DFT results

compound, space group, theory, elastic constant C11 [GPa], elastic constant C12 [GPa], elastic constant C13 [GPa], elastic constant C33 [GPa], elastic constant C44 [GPa]
Al2InGaSe6, P-6m2, MACE-MPA-0+D3(BJ) (machine-learned potential), 86.87, 93.20, 34.16, 100.9, 21.65